## (100) ZnGa₄ON₄ surface (Imm2, No. 44)
DFT-r2SCAN results
ionization energy: 5.2 eV

## LiBa4Ge2ON5 (P-1), (111) surface
DFT-r2SCAN results
ionization energy: 2.2 eV

## (001) VS₃ surface (P2₁/m, No. 11)
r2SCAN+rVV10 results
ionization energy: 5.2 eV

## (001) GeAsSe surface (Pnna, No. 52)
r2SCAN+D4 results
ionization energy: 5.9 eV

## (010) CsLa₂Ag₃Te₅ surface (Cmcm, No. 63)
r2SCAN+rVV10 results
ionization energy: 3.6 eV

## (112̄0) LiSrAlSb₂ surface (P3m1, No. 156)
DFT-r2SCAN results
ionization energy: 4.0 eV

## CeTh4O10 (I4/mmm), (105) surface
DFT-r2SCAN results
ionization energy: 6.2 eV

## (001) Li₂CaTiO₄ surface (I4̄2m, No. 121)
DFT-r2SCAN results
ionization energy: 5.3 eV